First-principles data

With r2SCAN, we obtain for an As_{Si}-B_{Si} pair in silicon (charge 0, C3v symmetry, local vibrational mode: the highest of 2, 2-fold degenerate) a harmonic wavenumber of 620 cm-1, a harmonic wavenumber (64-site cell, one k-point) of 621 cm-1 and a harmonic wavenumber (¹⁰B in place of ¹¹B at the defect's B) of 645 cm-1.
Calculations on the band of the bend of OH bonded to Si (mixed with the Si-O stretch of OH bonded to Si; the lower in wavenumber of 2 such; one mode per cell) at the reacting site before the step O-H* + HfBr4 → O-HfBr3* + HBr on OH-terminated α-cristobalite SiO2(101) with 4.9 single Si-OH groups per nm² (cell covering 1.6 square nanometres) with rev-vdW-DF2 (remark: such values missed their lab check in r2SCAN+rVV10) yield a harmonic wavenumber of 911 cm-1.